First-principles data

According to PBE0-1/3, RbO3Cl (P21/m) has a theoretical Eg^dir of 9.119 eV. According to HSEsol, γ′-gallium selenide (-4.5% (0001) biaxial strain) has a theoretical Eg^dir of 2.864 eV. Measurements on unstrained GaSe (phase not stated) find a smallest direct gap of 2.13 eV (single crystal, 10 K, direct, at zone centre, n=1 exciton energy plus binding energy, excitonic reflection spectrum). At the GLLB-SC level, cubic perovskite CsHgF3 (Pm-3m) shows a theoretical Eg^dir of 4.490 eV. According to SOGGA, lanthanum fluorosulfide (LaSF) (P4/nmm) has a theoretical Eg^dir of 1.201 eV. When it is measured, the optical gap is 3.0 eV (tetragonal, PbFCl type, diffuse reflectance). According to N12-SX, Ge4SeTe3 (P4/mmm) has a theoretical Eg^dir of 0.356 eV. At the r²SCAN level, Al1 O4 Sc1 Zn1 (R3m) shows a theoretical Eg^dir of 3.813 eV. At the TASK level, Cl6 Na1 Rb2 Sc1 (Fm3̄m) shows a theoretical Eg^dir of 5.127 eV. According to DD-RSH-CAM, C2 F6 O3 (P1̄) has a theoretical Eg^dir of 13.22 eV.